Simulation summary

formula	symmetry	case	theory	d(Si–O) of the most stretched bond at tensile strain ε = 40% [Å]	d(Si–O) of the most stretched bond at tensile strain ε = 42.5% [Å]	d(Si–O) of the most stretched bond at tensile strain ε = 43.8% [Å]
trigonal SiO<sub>2</sub>	P3<sub>1</sub>21	α-quartz structure, in tension along [10-10], other stresses relaxed	DFT (r2SCAN)	1.803	1.851	1.889